With SevenNet-l3i5 (machine-learned potential), we obtain for Sn_{Bi} (site 1 of 2) in intermetallic Ni2InBi (space group P-6m2, no. 187) (1-in-9 replacement) a substitution energy E_sub of -0.84 eV. Calculations on Bi_{Hg} (site 1 of 4) in magnesium cadmium mercury telluride MgCd3Hg4Te8 (space group Pm, no. 6) (1-in-8 replacement) with PET-MAD-S 1.6 (machine-learned potential) yield a substitution energy E_sub of 0.65 eV. Calculations on Br_{Te} in Sb2Se2Te (space group R-3m, no. 166) (1-in-7 replacement) with rVV10 yield a substitution energy E_sub of -0.78 eV. With DFT-PBEsol, we obtain for Co substituting for Ru in RuCuAl3 (space group I4mm) (1 in 5) a substitution energy E_sub of 0.83 eV. With rVV10, we obtain for Bi_{Te} (site 1 of 3) in Mo2V2S5Te3 (space group P3m1, no. 156) (1-in-9 replacement) a substitution energy E_sub of 0.86 eV. Calculations on P substituting for C in Mg2Ti4CN (space group P-3m1) (1 in 4) with vdW-DF-cx (remark: doubtful: it includes the strain energy of another functional's geometry) yield a substitution energy E_sub of 0.83 eV. With DFT-r2SCAN, we obtain for Sb substituting for Se in Cu2PdGeSe4 (space group I-42m) (1 in 16) a substitution energy E_sub of 0.56 eV. With SOGGA, we obtain for S_{As} (next to 1 Al and 3 Ga) in Ga2Al2N3As (space group P1, no. 1) (1-in-4 replacement) (remark: doubtful: it includes the strain energy of another functional's geometry) a substitution energy E_sub of -1.08 eV. With OFR2, we obtain for Nb_{Zr} (site 3 of 3) in HfZr3C2N2 (space group Pmm2, no. 25) (1-in-12 replacement) (remark: doubtful: it includes the strain energy of another functional's geometry) a substitution energy E_sub of 1.04 eV. Calculations on Te substituting for Se in Sc5Se4 (space group I4/m) (1 in 12) with BEEF-vdW (remark: doubtful: it includes the strain energy of another functional's geometry) yield a substitution energy E_sub of 0.88 eV. With PET-OMat-S (machine-learned potential), we obtain for Pd_{Pt} (site 1 of 3) in lanthanum platinum aluminum silicide La2Pt4Al3Si (space group P-4m2, no. 115) (1-in-16 replacement) a substitution energy E_sub of 0.41 eV. With PBEsol+SOC, we obtain for Ba_{Sr} in strontium palladium silicide SrPd4Si (space group Pmma, no. 51) (1-in-4 replacement) a substitution energy E_sub of 0.33 eV. Calculations on Sn substituting for Al in La2PtAl3 (space group R-3m) (1 in 12) with TM (remark: doubtful: it includes the strain energy of another functional's geometry) yield a substitution energy E_sub of -0.34 eV. With r2SCAN+rVV10, we obtain for Ni substituting for Rh in Zr2NbRh (space group P4/mmm) (1 in 8) a substitution energy E_sub of 1.07 eV. With DFT-PBEsol, we obtain for Ba_{Sr} in Sr2Pd4GeAs3 (space group C222, no. 21) (1-in-6 replacement) a substitution energy E_sub of 0.05 eV. With DFT-r2SCAN, we obtain for B_{C} in Si11C (space group P3m1, no. 156) (1-in-4 replacement) a substitution energy E_sub of -1.03 eV.